At the DFT (r2SCAN) level, Mg3Hg2O5 (R-3m) shows a formation energy from the elements of -1.83 eV atom⁻¹. At the hybrid DFT (HSE06) level, SrAc2S2H4 (I4/mmm) shows a lattice constant a of 4.187 Å, a c-axis lattice parameter of 19.50 Å, a D_calc of 5.925 g/cc and an average nearest-neighbor distance of 2.660 Å. At the hybrid DFT (HSE06) level, Al3GaC2O2 (Fmm2) (under uniaxial strain of +0.8% in the [010] direction) shows a computed lowest direct bandgap of 2.300 eV, a ΔE vs. the undeformed cell of 0.515 meV per atom and a uniaxial stress (tension positive) of 1.816 GPa. According to LDA (VWN), Ir2ZnGa (P4/mmm) (remark: doubtful) has an average Fermi velocity of 9.939 10⁵ m/s. According to HISS, In3Ga2P2Sb3 (C2) (biaxially strained by -0.8% in the (010) plane) has a computed lowest direct bandgap of 1.333 eV, a ΔE vs. the undeformed cell of 1.114 meV per atom and a mean in-plane normal stress in the tension-positive convention of -0.806 GPa. At the DFT (PBEsol) level, SnPbGe2 (P3m1) shows a frequency of the lowest Γ-point optical mode (negative values denote imaginary frequencies) of 21.62 1/cm. According to OFR2, Cd2Be3S3Se2 (Imm2) has a computed lowest direct bandgap of 1.917 eV. According to BLYP, Rb2SeBr4 (I4/mmm) has a stiffness matrix element C33 of 13.42 GPa, a stiffness matrix element C44 of 2.73 GPa, a Poisson's ratio (Hill) of 0.276, a longitudinal wave velocity of the polycrystalline aggregate of 1.973 km/s, an isotropic aggregate VS of 1.098 km/s and a Debye temperature derived from elastic moduli of 102.9 K. At the vdW-DF-cx level, InTl2 (I4/mmm) shows a density of states within about 0.2 eV of the Fermi energy of 0.455 states/eV per atom and an average Fermi velocity of 9.531 10⁵ m/s. According to DFT (PBEsol), HgMg3SeTe3 (Amm2) has a volume per atom of 31.7 Å³ per atom. At the DFT (r2SCAN) level, Mg2Cd3Se3Te2 (R3m) (-2.4% uniaxial strain along [0001]) shows a ΔE vs. the undeformed cell of 3.061 meV per atom and a uniaxial stress (tension positive) of -1.320 GPa. According to DFT (PBEsol), MnInSn (Pmmm) has a net magnetization of 0.00 μB/atom. At the DFT (r2SCAN) level, Y3Zn2Ga (P4/mmm) shows a lattice constant a of 3.558 Å, a c-axis lattice parameter of 10.75 Å, a D_calc of 5.703 g/cc and an average nearest-neighbor distance of 3.080 Å. At the DFT (r2SCAN) level, Ca2ThS4 (Cmmm) (under uniaxial strain of -1.5% in the [001] direction) shows a ΔE vs. the undeformed cell of 1.817 meV per atom and a uniaxial stress (tension positive) of -1.411 GPa. At the DFT (PBEsol) level, CaPdAu4 (F-43m) shows a compression modulus of 127 GPa. According to DFT (r2SCAN), Ag3AlGa2O6 (C2/m) has a volume per atom of 11.7 Å³ per atom. At the PET-OMat-S+D3(BJ) (machine-learned potential) level, InGa3Te2S2 (P3m1) (under 6 GPa pressure) shows a frequency of the lowest Γ-point optical mode (negative values denote imaginary frequencies) of 31.04 1/cm. According to SCAN+rVV10, ZrPt2S4Se2 (Cm) (remark: doubtful: the cells may differ in a second way, such as a distortion that only some of them made, so their differences needn't come from the stated change) has a conduction-band effective mass of 0.79 mₑ. At the PBEsol+U level, KGaTe2 (I-42d) shows a volume per atom of 35.3 Å³ per atom. At the PET-OMAD-S (machine-learned potential) level, cubic ZrC (biaxially strained by -3% in the (110) plane) (remark: without LO-TO splitting) shows a highest-frequency Γ mode without LO–TO splitting of 513 1/cm. In the lab, unstrained ZrC (Fm-3m) shows a zone-centre TO phonon of 13 THz (zone-centre optical mode, TO and LO not distinguished). At the MS-PBEl level, RuRh2In3 (P4/mmm) shows a density of states within about 0.4 eV of the Fermi energy of 0.417 states/eV per atom. According to DFT-LDA, LaYIn2S6 (Pmn21) has a volume per atom of 21.6 Å³ per atom. According to hybrid DFT (HSE06), WS (I41md) (at the lattice parameters of NbS) has a frequency of the lowest Γ-point optical mode (negative values denote imaginary frequencies) of -48.64 1/cm. At the PBEsol+DMFT level, Hf2ZrTiN2 (Amm2) shows a max. long-lived d moment (PM state) of 0.083 μ_B, a maximum instantaneous local moment of a d shell of 1.493 μ_B and a quasi-particle mass in units of the bare band mass of 1.052. According to WC, TaNb2Al (P4/mmm) has a density of states within about 0.2 eV of the Fermi energy of 0.623 states/eV per atom. At the LAK level, Sr4IrRu (P4/mmm) (remark: doubtful: it includes the strain energy of another functional's geometry) shows an E_mix (ref. Sr2Ir and Sr2Ru, both Fm-3m) of -7.979 meV per atom. At the OFR2 level, RuNi2Cu (P-6m2) (-2.25% uniaxial strain along [1-100], other dimensions held) shows a density of states within about 0.2 eV of the Fermi energy of 1.049 states/eV per atom and an average Fermi velocity of 3.258 10⁵ m/s. According to SOGGA, TiZnRhGa (I-4m2) has a volume per atom of 13.9 Å³ per atom. At the rev-vdW-DF2 level, BSF (P3m1) shows a computed lowest direct bandgap of 4.669 eV. At the DFT (PBEsol) level, Sr3AsP (P3m1) shows a highest zone-center phonon frequency of the computed cell of 223.4 1/cm and an E_mix (ref. Sr3P2 and Sr3As2, both P-3m1) of 3.171 meV per atom. According to ωB97X, chalcopyrite ZnSnN2 (under 7.5 GPa pressure) has a computed lowest direct bandgap of 6.143 eV. At the DFT (r2SCAN) level, PbSi4C (Imm2) shows a D_calc of 4.760 g/cc, an average nearest-neighbor distance of 2.204 Å, a lattice constant a of 3.454 Å, a b-axis lattice constant of 3.897 Å, a c-axis lattice parameter of 17.18 Å and a ⟨dNN⟩ (Pb site, 2-fold coordination) of 2.401 Å.